the reaction HI* → H* + I* on Mo(110) precovered with 3.6 PF3 per nm², 1.12 nm² cell by rev-vdW-DF2 (remark: not checked against measurements) -> ΔE of reaction with adsorbates at infinite separation -2.39 eV
the reaction Ru(CH2CHCHCH2)(PhEt)* + O* → Ru(CH2CHCHCH)(PhEt)* + OH* on Ru(0001), PhEt: ethylbenzene by r²SCAN+rVV10//rev-vdW-DF2 (remark: this method puts whole depositions too far uphill; a bond is so stretched that an adsorbate may be little more than its pieces) -> ΔE of reaction with adsorbates at infinite separation 0.04 eV
the reaction Al(C2H5)2* + RuCl4* → Al(C2H5)2Cl* + RuCl3* on Al/Ru-terminated RuAl(110) by r²SCAN+rVV10//rev-vdW-DF2 (remark: this method puts whole depositions too far uphill; the slab's lower magnetic state isn't used) -> ΔE of reaction with adsorbates at infinite separation 0.14 eV
surface site with coordination number 5 on α-AlF₃(011̄2), ligand transfer F* + BCl3 → Cl* + BFCl2, which hands Cl to a top Al atom (originally bonded to 5 F; already with 1 Cl in place of as many F), 1.92 nm² cell by HSE06-D3(BJ)//r²SCAN+rVV10 (remark: not checked against measurements; other bonds change too; the ligand ends on another atom) -> reaction energy ΔE = E(separated products) − E(separated reactants) -0.30 eV
reaction Ni(Me-amd)* → Ni* + Me-amd* on Ni/Si-terminated NiSi(010) (axes b < a < c), Me-amd: N,N'-dimethylacetamidinate by rev-vdW-DF2 (remark: this method puts whole depositions too far uphill) -> ΔE of reaction with adsorbates at infinite separation -0.24 eV
dissociation of adsorbed CHC(O)O into adsorbed CC(O)O and H on Ir(100) by RPBE//rev-vdW-DF2 (remark: not checked against measurements) -> ΔE of reaction with adsorbates at infinite separation 0.13 eV
MoBr₃* → MoBr₂* + Br* on the Si-terminated (101̄1) surface of hexagonal MoSi₂ by r²SCAN+rVV10//rev-vdW-DF2 (remark: this method puts whole depositions too far uphill; the surface itself rearranges) -> ΔE of reaction with adsorbates at infinite separation -0.62 eV
reaction CH* → C* + H* on Co/Si-terminated CoSi(100) precovered with 15.4 Si per nm², 1.17 nm² cell by rev-vdW-DF2 (remark: not checked against measurements; the surface itself rearranges; the layer rearranges into a higher form than its reference, and a lower one may exist) -> ΔE of reaction with adsorbates at infinite separation 0.64 eV
low-cristobalite SiO₂(101) with 4.9 single silanol groups per square nanometre, reaction O-SiMe2(NMe2)* + O3 → O-SiMe(NMe2)(OOOMe)* (oxidant's insertion; following O-H* + SiMe2(NMe2)2 → O-SiMe2(NMe2)* + HNMe2; the grafted Si is bonded to one O of the surface), 1.63 nm² cell by ωB97M-V//r²SCAN+rVV10 (remark: not checked against measurements) -> reaction energy ΔE, separated reactants → product -3.15 eV
Ge(111) with a monolayer of Br (one on each outermost Ge atom), etch step (*Ge)2GeBr2 → the surface without it + GeBr2(g) (GeBr2 leaving; once the site has reacted with 1 HBr), 1.25 nm² cell by r²SCAN+rVV10 (remark: this method missed its lab check on desorption; includes the relief of any strain from the step before; includes the strain of a crowded layer) -> reaction energy E_rxn with the separated products as the final state 0.40 eV, desorption energy of the gas-phase product 0.49 eV
5-fold site on the GaF₃(011̄2) surface, ligand transfer F* + HI → I* + HF, which hands I to a top Ga atom (originally bonded to 5 F), 2.01 nm² cell by r²SCAN+rVV10 (remark: not checked against measurements; the product has a lower form) -> reaction energy ΔE = E(separated products) − E(separated reactants) 0.59 eV, product desorption energy 0.81 eV
elementary step H₂O* → OH* + H* on PF₃-covered Rh(111) with 3.0 preadsorbed PF₃ per nm², 1.01 nm² cell by optB88-vdW//rev-vdW-DF2 (remark: not checked against measurements) -> ΔE of reaction with adsorbates at infinite separation 0.10 eV